Calculated properties

[rev-vdW-DF2//r²SCAN+rVV10] a-SiO2 (4.1 OH/nm²), reaction O-H* + RuCpEt(CO)2 → O-RuEt(CO)2* + CpH (RuCpEt(CO)2 = dicarbonyl(cyclopentadienyl)(ethyl)ruthenium), 1.45 nm² cell (remark: r2SCAN+rVV10 missed its lab check on barriers; one patch of a glass that a learned potential made; the reference surface relaxed to a lower form; the slab has a lower form): transition-state energy (relative to the separated reactants) = 0.43 eV